Computed values

compound & system & method & remark & minimum bond distance r$_{min}$(Hf–O) [Å] & max. Hf-O bond distance [Å] & surface–adsorbate Hf–Co bond length [Å] \\
\hline
hydroxylated m-HfO$_{2}$(-111) slab with 2.3 singly coordinated and 2.3 bridge-bonded OH groups per nm² of surface & surface Hf atom (bonded to 6 O, and to Co of the adsorbate; 1.6 Å below the adsorbate-free surface's top heavy atom) beside intact adsorbed CoCp(CO)2, adsorbate coverage of 0.76 per nm² & r2SCAN+rVV10 & a bond of the surface opens & 2.06 & 2.30 & 3.10 \\